We ran r²SCANh on In6AlPAs6 (Imm2, No. 44) and found that its calculated widest gap near the Fermi level is 0.885 eV and its calculated gap between filled and empty levels is 0.885 eV.